crystal; space group; method; result
Al6 As1 N5; No. 157; SG4; "median energy of optical transitions 6.599 eV; mixing enthalpy with respect to P63mc AlN and P63mc AlAs 148.2 meV atom⁻¹"
P1 Rh1 S1; No. 198; r2SCAN meta-GGA; median energy of optical transitions 3.662 eV